Computed values

Compound, Symmetry, System, Method, Remark, Result
La2PdAs2, P63/mmc, -, r2SCAN-L, -, density of states N(E) averaged over approximately E_F ± 0.2 eV 0.175 states/eV per atom
ZnRhTe, F-43m, +1.2% equibiaxial strain in (110), r2SCAN, doubtful: the differences between the cells may be largely numerical noise or rounding, density of states N(E) averaged over approximately E_F ± 0.2 eV 0.448 states/eV per atom
CrFe3, Pm-3n, -, PBEsol+SOC, doubtful, density of states N(E) averaged over approximately E_F ± 0.2 eV 0.766 states/eV per atom; maximum site-projected spin moment 2.345 Bohr magnetons; maximum absolute site-resolved orbital moment m_orb 0.059 Bohr magnetons
Mg3Pd4Cd2, P-3m1, using the Mg3Pd4In2 cell parameters, LAK, -, density of states N(E) averaged over approximately E_F ± 0.2 eV 0.332 states/eV per atom
Sc2FeAl4Ga2, I4/mmm, -, HSE06, -, density of states N(E) averaged over approximately E_F ± 0.2 eV 0.332 states/eV per atom; arithmetic mean of the Voigt and Reuss shear moduli 54.49 GPa; polycrystalline Young's modulus (Hill) 137.2 GPa; c11 175.2 GPa; c12 58.71 GPa; c13 49.34 GPa
MnFe3C4, Pmm2, on the lattice of MnFe3B4, r2SCAN, "doubtful: a control may not isolate what it is meant to, or may not be quite as described", density of states N(E) averaged over approximately E_F ± 0.2 eV 0.516 states/eV per atom; spin polarisation of the electronic states near the Fermi level -6.03 %; maximum site-projected spin moment 2.699 Bohr magnetons; element-resolved orbital moment for the most magnetic element -0.002 Bohr magnetons
UCo5Si3, P4/mmm, +1.5% equibiaxial strain in (001), HISS, -, density of states N(E) averaged over approximately E_F ± 0.2 eV 0.295 states/eV per atom; spin polarisation of the electronic states near the Fermi level -11.30 %; maximum site-projected spin moment 2.153 Bohr magnetons
Ba4MgAgSn4, Cm, sheared by +6.75% between the [100] and [010] axes, vdW-DF2, -, density of states N(E) averaged over approximately E_F ± 0.2 eV 0.475 states/eV per atom
Fe6CN2, P-31m, at a pressure of 20 GPa, PBEsol, -, "density of states N(E) averaged over approximately E_F ± 0.2 eV 1.104 states/eV per atom; spin polarisation of the electronic states near the Fermi level -33.02 %; maximum site-projected spin moment 1.037 Bohr magnetons; magnetocrystalline anisotropy energy (MAE, easy axis positive) -0.016 meV atom⁻¹; magnetocrystalline anisotropy energy per unit volume (positive values favor an easy axis) -0.314 MJ/m³; element-resolved orbital moment for the most magnetic element 0.011 Bohr magnetons"
PdGeSe4, P2/m, -, LDA, -, density of states N(E) averaged over approximately E_F ± 0.2 eV 0.233 states/eV per atom
L12 Ag3In, -, uniaxial strain ε = +2.4% along [111], LAK, -, density of states N(E) averaged over approximately E_F ± 0.2 eV 0.285 states/eV per atom; mean carrier speed at the Fermi energy 12.94 10⁵ m/s
BePb3Te3S, R3m, using the BeHg3Te3S cell parameters, HISS+SOC, -, density of states N(E) averaged over approximately E_F ± 0.2 eV 0.195 states/eV per atom
Sn3C2Si3, P3m1, -, mBEEF, -, density of states N(E) averaged over approximately E_F ± 0.2 eV 0.316 states/eV per atom
CsCuAs, C2/m, "biaxially strained by -1.5% in the (100) plane, cell otherwise fixed", r2SCAN, -, density of states N(E) averaged over approximately E_F ± 0.2 eV 0.612 states/eV per atom
GaAlNBi, Pmn21, "+3.6% biaxial strain in the (010) plane, other dimensions held", r2SCAN+D3(BJ), -, density of states N(E) averaged over approximately E_F ± 0.2 eV 0.297 states/eV per atom; strain energy 25.85 meV atom⁻¹; average in-plane stress (tensile positive) 5.478 GPa
Cr3C2 (trichromium dicarbide), Cmcm, -, HSE06, -, density of states N(E) averaged over approximately E_F ± 0.2 eV 0.406 states/eV per atom